Calculated properties

* Fm-3m MgO(100) on Pbcn Rh2S3(100): r²SCAN+rVV10 with HSE06 band edges valence offset (film less substrate) -1.87 eV, conduction offset (film less substrate) 3.68 eV
* cubic Ni(100) on a cubic GaP(100) substrate: r²SCAN+rVV10 shortest distance across 2.15 Å, interface dipole -1.07 eV
* rhombohedral Al₄C₃(0001) contacted by trigonal Ni₂In₃(0001): r²SCAN+rVV10 with HSE06 band edges (remark: this method failed a lab check: a barrier's change between two metals on one substrate) electron barrier 0.772 eV, hole barrier 1.37 eV
* cubic ZnTe(110) on an orthorhombic PbO(100) substrate: r²SCAN+rVV10 work of separation 0.226 J/m², shortest distance across 3.89 Å, interface dipole 0.100 eV
* Ia-3 Gd2O3(110) on P-4m2 CdZnTe2(112) [zincblende (110)]: r²SCAN+rVV10 work of separation 0.588 J/m², shortest distance across 1.96 Å, interface dipole -1.75 eV
* hexagonal Co(101̄0) on a cubic ScAl₃(100) substrate: r²SCAN+rVV10 work of separation 3.61 J/m², shortest distance across 2.31 Å, contact potential 0.434 eV
* P42/nmc ZrO2(001) on I-42d CuGaS2(110), fit 2: r²SCAN+rVV10 work of separation 1.10 J/m², shortest distance across 1.88 Å, interface dipole -0.420 eV
* AlTiN2 [P4/mmm]: DFT (r2SCAN) work of adhesion to Cu(111) by r2SCAN 1.90 J/m²
* hexagonal Zr₂N₂S(0001) on a tetragonal NbBO₄(100) substrate: r²SCAN+rVV10 work of separation 0.947 J/m², shortest distance across 2.03 Å, interface dipole -0.739 eV
* rhombohedral NaInSe₂(011̄2)/rhombohedral Al₂O₃(0001) heterostructure: r²SCAN+rVV10 with HSE06 band edges valence offset (film less substrate) 1.51 eV, conduction offset (film less substrate) -4.91 eV
* cubic Zn₃BeSe₄ [P4̄3m, no. 215], (100) face: DFT (r2SCAN) surface energy 0.66 J/m2
* Pm-3m ScPd3(110) on Ia-3 Gd2O3(110): r²SCAN+rVV10 with HSE06 band edges (remark: this method failed a lab check: a barrier's change between two metals on one substrate; 4f levels left out) electron barrier 1.22 eV, hole barrier 4.17 eV
* monolayer PtS2 on TaN(100): r²SCAN+rVV10 with HSE06 band edges (remark: the sheet didn't stay whole; this method failed a lab check: a barrier's change between two contacts, against spectra) electron barrier 0.991 eV, hole barrier 1.66 eV
* GaN with an a-La₀.₆Hf₀.₄O₁.₇ overlayer: r²SCAN with hybrid band edges (remark: a learned potential made the glass) hole barrier 0.741 eV
* RbLaNb2O7 [P4/mmm]: DFT (r2SCAN) formation energy -3.09 eV/atom
* tetragonal TaO₂(100) on an orthorhombic Si₂N₂O(010) substrate, coincidence cell 4: r²SCAN+rVV10 shortest distance across 1.62 Å, interface dipole -0.417 eV
* Au(111) on an AlF₃(112̄0) (rhombohedral trifluoride structure) substrate: r²SCAN+rVV10 (remark: this method failed a lab check: a work of adhesion's change between two substrates) work of separation 0.250 J/m², work of adhesion (at most twice the metal's surface energy) 0.255 J/m², contact angle 142 degrees
* orthorhombic SiS₂(010)/tetragonal SrMoO₄(001) heterostructure: r²SCAN+rVV10 with HSE06 band edges valence offset (film less substrate) 0.938 eV, conduction offset (film less substrate) -0.368 eV
* Be₃Ti–a-HfO₂ interface: DFT (r2SCAN) (remark: a learned potential made the glass; this method failed a lab check: effective work function on HfO₂) effective work function 3.66 eV
* orthorhombic ThSe₂(001)/cubic GaAs(111)A heterostructure, coincidence cell 2: r²SCAN+rVV10 with HSE06 band edges valence offset (film less substrate) -0.511 eV, conduction offset (film less substrate) -0.766 eV
* orthorhombic Ag₃Sn(100) on a hexagonal AlN(101̄0) substrate: r²SCAN+rVV10 (remark: this method failed a lab check: work of separation) work of separation 1.58 J/m²
* rhombohedral CaPdF₆(011̄2)/hexagonal MoSe₂(0001) heterostructure: r²SCAN+rVV10 with HSE06 band edges valence offset (film less substrate) -3.76 eV, conduction offset (film less substrate) -0.723 eV
* orthorhombic Hf₄GaC₂ [Cmcm, no. 63]: DFT (r2SCAN) density 12.19 g/cm³, energy above competing phases 35 meV/atom, cohesive energy 7.05 eV/atom, states at Fermi level 0.41 per eV per atom
* Sc₃Si₅/GaP(100) Schottky junction: DFT (r2SCAN) interface energy 0.101 J/m²